Simulation summary

regular Zn-O bonding site near the all-amorphous interface of HfO2 on InGaZn4O7, 0.2 Å into the amorphous HfO2 from interface 1, total charge 0, reaction: among the atoms of Zn-O + HF, a step that breaks Zn-O, Zn-O, Hf-O, Hf-F, Hf-O, Hf-O, Hf-F, Hf-O and O-H and forms Ga-O, Hf-O, Hf-O, Hf-O, Hf-F, Hf-F and O-H / hybrid DFT (HSE06) (remark: one path at one site in one model; not checked against measurements) / energy change from the isolated neutral site and gaseous HF to the initial state -0.92 eV / energy change from the isolated neutral site and gaseous HF to the final state -0.54 eV
an O vacancy near the interface of amorphous SiO2 on amorphous InGaZnO4 (model 2), 1.8 Å into the amorphous SiO2 from interface 1, total charge 0, reaction: Si-Si + HF → Si-F + H-Si / RPBE (remark: one path at one site in one model; may include a change elsewhere in the stack; the reactants have a lower arrangement; not checked against measurements) / energy change from the isolated neutral site and gaseous HF to the initial state 0.26 eV